First-principles data

An O atom (bonded to 3 Ga; 2.97 Å from the defect) at an O vacancy holding one H (charge +1; as H on metal; the missing O was bonded to 1 In and 2 Ga; nearest metals Ga at 1.5 Å, Ga at 2.0 Å, In at 2.5 Å, In at 3.2 Å and Ga at 3.6 Å) in a-InGaZnO4 obtained at a quenching rate of 3 K ps⁻¹ was studied in LAK on r²SCAN geometries (remark: such values missed their lab check; a learned potential made the glass; includes a lasting rearrangement of the glass), where its C_Q (e²qQ/h) of ¹⁷O equals 5.77 MHz.